DFT results

Within DFT (r2SCAN), Sc8AsPBi6 (Immm) (+1% biaxial strain in the (100) plane, other dimensions held) is found to have a mean distance to the nearest neighbour of 2.876 Å, a shortest distance from Bi to its first shell of neighbours of 2.949 Å and a longest distance from Bi to its first shell of neighbours of 3.137 Å. BaMgNi5P2 (P4/mmm) was studied in rSCAN, where its density of states within about 0.2 eV of the Fermi level equals 0.623 states/eV per atom. Within MACE-MPA-0 (machine-learned potential), VW (Cmmm) is found to have a shear modulus (Hill average) of 97.66 GPa, a Young's modulus (Hill average) of 262.8 GPa, a Poisson's ratio (Hill average) of 0.345, a longitudinal speed of sound in a polycrystal of 5.625 km/s, a transverse speed of sound in a polycrystal of 2.735 km/s and an elastic Debye temperature of 371.5 K. BaSrNiSbO6 (F-43m) (-2% biaxial strain in the (001) plane) was studied in DFT (r2SCAN), where its volume equals 12.2 Å³ per atom.